Calculated properties

| compound | system | functional | remark | Arrhenius activation energy for reaction from the adsorbed state (250 °C) [eV] | base-10 logarithm of the unimolecular rate constant from the adsorbed state in s⁻¹ at 250 °C | log10 of the reverse rate constant in s⁻¹ at 250 °C | base-10 logarithm of the reactive sticking coefficient, 250 °C |
|---|---|---|---|---|---|---|---|
| amorphous SiO2 with 4.1 OH per nm² | reaction O-H* + PCl3 → O-PCl2* + HCl, 1.45 nm² cell, gas at 10 Pa | transition-state theory on ωB97M-V//r²SCAN+rVV10 | r2SCAN+rVV10 missed its lab check on sticking probabilities; one patch of a glass that a learned potential made; the slab has a lower form | 1.60 | -3.1 | -2.3 | -13.7 |